Formula & Space group & Theory & Result \\
\hline
C$_{6}$H$_{22}$Cl$_{4}$N$_{2}$Sn & P-1 & r2SCAN+rVV10 & tin 5p occupation number per atom 1.4; mean energy of the filled tin 5p states measured from the valence band edge -2.80 eV; carbon 2p occupation number per atom 3.3; mean energy of the filled carbon 2p states measured from the valence band edge -4.20 eV; chlorine 3p occupation number per atom 5.6; mean energy of the filled chlorine 3p states measured from the valence band edge -1.06 eV \\
F$_{9}$K$_{3}$NaPd$_{2}$ & P-3m1 & r2SCAN & effective hole mass parallel to the ab plane 49 m_0 \\
Al$_{5}$Co$_{6}$Mn & Cmmm & r2SCAN & ρλ figure of merit along the worst transport axis 45.9 ×10⁻¹⁶ Ω m² \\
As$_{2}$BaO$_{10}$V$_{2}$ & Cc & r2SCAN+U & enthalpy of formation -2.20 eV per atom \\